Calculated properties

According to DFT-r2SCAN, V15RhB16 (Pmm2) has a calculated Eg of 0.00 eV.